First-principles data

| compound | symmetry | case | theory | remark | result |
|---|---|---|---|---|---|
| LaMn₄Al₈ | I4/mmm | neutral Al antisite on the Mn site, 26-atom cell | DFT-HSE06 | not the ground state | N(E) within ~0.4 eV of EF 0.335 states/eV per atom; spin polarisation near the Fermi level -32.54 %; total spin magnetic moment of the cell 22.35 Bohr magnetons; maximum atom-resolved spin moment 3.614 Bohr magnetons |
| Sc₄ZrPd₅ | P4/mmm | - | optB86b-vdW | - | N(E) within ~0.4 eV of EF 0.799 states/eV per atom |
| LaCr₂Si₂C | P4/mmm | - | BEEF-vdW | doubtful: a missing or small moment may come from starting with too little spin, or none | N(E) within ~0.4 eV of EF 0.746 states/eV per atom |
| molybdenum mononitride (MoN) | P6₃/mmc | - | rVV10 | - | N(E) within ~0.4 eV of EF 0.448 states/eV per atom |
| VCo₄Al₅ | P4/mmm | neutral vacant Co site (site 2 of 2), 40-atom cell | DFT-PBEsol | - | N(E) within ~0.4 eV of EF 0.523 states/eV per atom |
| BaCo₂B₂ | I4/mmm | neutral C in an interstitial position, 25-atom cell | HISS | - | N(E) within ~0.4 eV of EF 0.246 states/eV per atom |
| TiHf2TaSe8 | C2/m | Te substituting for Se (next to 1 Hf and 2 Ta), 1 in 24 | vdW-DF-cx | - | N(E) within ~0.4 eV of EF 0.379 states/eV per atom |
| Ba2Au3Sn4As | P-4m2 | neutral As-on-Sn antisite (site 3 of 3), 30-atom cell | DFT-HSE06 | - | N(E) within ~0.4 eV of EF 0.330 states/eV per atom |